compound & symmetry & system & functional & remark & result \\
\hline
GeBi2Te4 & - & nanosheet & WC & - & calculated band gap E_g 0.28 eV \\
CaHfNi2C2 & P-4m2, tetragonal & (001) biaxial strain, ε = -1% & DFT (PBE) & - & density of electronic states g(E) within roughly 0.2 eV on either side of the Fermi level 0.484 states/eV per atom; strain energy per atom 3.556 meV per atom; ⟨σ_∥⟩ (tension positive) -3.962 GPa \\
GdSn3 & P4/mmm, tetragonal & - & DFT (PBEsol) & - & density of electronic states g(E) within roughly 0.4 eV on either side of the Fermi level 0.725 states/eV per atom; maximum local spin moment 6.728 Bohr magnetons \\
Hg4Te3Se & P-43m & - & DFT-LDA & without LO-TO splitting & highest phonon wavenumber at q = 0 (without LO–TO splitting) 158 cm^-1 \\
TiW & Cmmm & +2.4% shear strain between [010] and [100] & DFT (PBE) & without LO-TO splitting & highest phonon wavenumber at q = 0 (without LO–TO splitting) 229 cm^-1 \\
InGaS2 & P-6m2 & on the lattice of InGaSe2 & HSE06@PBE & - & calculated band gap E_g 1.17 eV \\
CrTe2 & - & sheet & DFT (PBE) & - & magnetic moment 0.00 μB/atom \\
Sc2InAlN4 & Pmmm, orthorhombic & under 20 GPa & DFT (PBEsol) & - & hole eff. mass (directional harmonic avg.) 0.451 m_0 \\